Simulation summary

melt-quenched amorphous InGaZnO4 (quench rate 3 K/ps), H atom (of a hydroxyl; nearest O at 1.002 and 1.65 Å; its O has Ga at 1.83 Å (which has 4 O), Zn at 1.97 Å (5 O)) at interstitial H (charge -1; as a hydroxyl; nearest metals Ga at 2.4 Å, Zn at 2.4 Å, In at 2.5 Å, In at 2.8 Å and Ga at 3.3 Å) by LAK on r2SCAN geometries (remark: such values missed their lab check, which had only other elements; a learned potential made the glass; it may ionize in a larger cell; metals trap two of the electrons, and in HSE06 such forms are almost never as stable as charge +1; includes a lasting rearrangement of the glass) -> C_Q (e²qQ/h) of ²H 0.181 MHz, η (EFG) 0.14
amorphous InGaZnO_x (In/Ga/Zn molar ratio 2/3/1), H atom (neighbours In at 1.85 Å (which has 4 O), In at 1.91 Å (4 O); nearest O at 2.48 and 2.73 Å; H at 2.15 Å) at an O vacancy holding two H (charge 0; as two H on metals; the missing O was bonded to 1 In and 2 Ga; nearest metals Ga at 2.0 Å, In at 2.1 Å, Ga at 2.5 Å, In at 3.0 Å and Ga at 3.4 Å) by LAK on r2SCAN geometries (remark: such values missed their lab check, which had only other elements; a learned potential made the glass) -> C_Q (e²qQ/h) of ²H 0.051 MHz, η (EFG) 0.60
a-GaZnO (Ga:Zn = 5:1), H atom (of a hydroxyl; nearest O at 0.973 and 2.38 Å; its O has Ga at 1.99 Å (which has 5 O), Zn at 2.07 Å (5 O), Zn at 2.16 Å (3 O)) at interstitial H (charge -1; as a hydroxyl; nearest metals Zn at 2.5 Å, Ga at 2.5 Å, Zn at 2.6 Å, Ga at 2.8 Å and Ga at 3.0 Å) by HSE06 on r2SCAN geometries (remark: such values missed their lab check, which had only other elements; a learned potential made the glass; metals trap two of the electrons) -> C_Q (e²qQ/h) of ²H 0.276 MHz, η (EFG) 0.03
amorphous form of Ga2O3, H atom (neighbours Ga at 1.67 Å (which has 4 O), Ga at 1.72 Å (4 O); nearest O at 2.45 and 2.56 Å) at an O vacancy holding one H (charge +1; as H on metal; the missing O was bonded to 3 Ga; nearest metals Ga at 1.7 Å, Ga at 2.1 Å, Ga at 2.3 Å, Ga at 3.3 Å and Ga at 3.3 Å) by LAK on r2SCAN geometries (remark: such values missed their lab check, which had only other elements; a learned potential made the glass) -> C_Q (e²qQ/h) of ²H 0.087 MHz, η (EFG) 0.22